crystal & symmetry & method & result \\
\hline
Ni3 Pa3 Sn4 & I-43d, #220 & r2SCAN & density 10.80 g/cm3; E$_{hull}$ (compound itself excluded from the hull) -90 meV/atom; cohesive energy per atom 5.13 eV per atom; electronic DOS g(E$_F$) 1.05 per eV per atom \\
Ge1 K2 O4 Zn1 & I-4, #82 & r²SCAN, averaged at 300 K & average hole effective mass 6.53 m0 \\
Mg5GeSb2 & R-3m & HSE06 & calculated direct gap E$_g$^dir 1.65 eV \\
BaPtAs & P-6m2 & r²SCAN, with faces that PET-OMat relaxed and DFT didn't & formation energy ΔE$_f$ of a 5 nm nanocrystal, based on slabs optimized with a machine-learning force field alone -1.035 eV per atom \\